First-principles data

r²SCAN+rVV10 predicts that aniline adsorbed on a free monolayer of h-BN (coverage 0.74 per nm², intact) has a nearest nonbonded approach of adsorbate C to surface B of 3.24 angstrom.